DFT results

| compound | space group | case | functional | E<sub>vac</sub> − E<sub>F</sub> [eV] | experimental value |
|---|---|---|---|---|---|
| Co6Ge2Si | Amm2 | (010) surface | r²SCAN | 4.55 | - |
| alpha-quicksilver | - | (11-20) slab | r²SCAN+rVV10 | 4.40 | Hg (solid, R-3m): work function = 4.43 eV (polycrystal, 173 K) |
| Tc<sub>2</sub>Fe<sub>3</sub>Al<sub>4</sub> | P-3m1 | (10-12) slab | r²SCAN | 4.38 | - |
| Pd<sub>4</sub>Au | Immm | (013) slab | r²SCAN | 5.04 | - |
| BaPd<sub>3</sub>Si | Imma | (011) slab | r²SCAN+rVV10 | 3.64 | - |
| VCoGe | Pnma | (100) slab | r²SCAN | 4.01 | - |
| MnFeB | C2/m | (101) surface | r²SCAN | 3.95 | - |
| Ti2CrRh | P4/mmm | (210) surface | r²SCAN | 3.69 | - |
| NbAuAl<sub>2</sub> | P4/mmm | (102) slab | r²SCAN | 4.68 | - |
| NdNiSb | F-43m | (100) slab, NM calculation | r²SCAN | 3.35 | - |
| cubic Laves phase LaAl2 | Fd-3m | (110) surface | r²SCAN | 3.65 | - |
| Y2Se | Cmcm | (130) surface | r²SCAN+rVV10 | 3.22 | - |
| RuIn2 | P4/mmm | (211) surface | r²SCAN | 4.35 | - |
| Y5Sn3 | P63/mcm | (10-12) surface | r²SCAN | 3.64 | - |
| Sc<sub>4</sub>N<sub>3</sub> | R-3m | (01-18) slab | r²SCAN | 2.50 | - |
| HgCd<sub>2</sub> | I4/mmm | (100) slab | r²SCAN+rVV10 | 4.10 | - |